Calculated properties

- L12 Al$_3$Sc Σ5 (310)[001] symmetric tilt boundary with Si replacing Sc, number of solute atoms per unit GB area = 0.95 nm⁻²: r²SCAN (remark: not checked against measurements) most-stable-site segregation energy, bulk Al$_3$Sc same-site reference, negative when bound -1.41 eV